formula	symmetry	method	result
Bi4O4Se3	Amm2	r2SCAN shifted to the HSE06 gap	computed onset above band gap 0.91 eV; onset of direct absorption at 10 per μm 2.41 eV; direct absorption at 589 nm 0.48 per μm; efficiency of an ideal solar cell 0.5 μm thick by direct absorption 11.3 %
SrCuMnS3	P21/m, No. 11	DFT-r2SCAN	states at the Fermi level per eV per atom of its element (Sr 4d) 0.070; states at the Fermi level per eV per atom of its element (Cu 3d) 0.50; states at the Fermi level per eV per atom of its element (Mn 3d) 0.33; states at the Fermi level per eV per atom of its element (S 3p) 0.47
ThAm2O6	P-3m1, No. 164	DFT-r2SCAN	resistivity times mean free path along worst axis 245 ×10⁻¹⁶ Ω m²; spin polarisation of current 100 %
C20H10ClFN2O	P-1	r2SCAN+rVV10 shifted to the HSE06 gap	computed onset above band gap 0.00 eV; onset of direct absorption at 10 per μm 2.48 eV; direct absorption at 589 nm 0.00 per μm; efficiency of an ideal solar cell 0.5 μm thick by direct absorption 18.6 %